PBEsol on r²SCAN+rVV10 geometries run on free-standing La₂O₃ (101̄1) thin film of 6 cation layers (hexagonal, P-3m1), Miller indices referred to a 3.9 × 3.9 × 6.1 Å cell, 2×1 surface cell, 3 H₂O adsorbed per 55 Å² cell on each surface (remark: not checked against measurements) finished: relative energy vs. bulk hexagonal P-3m1 phase and free H₂O at 0 K = -99.2 meV per cation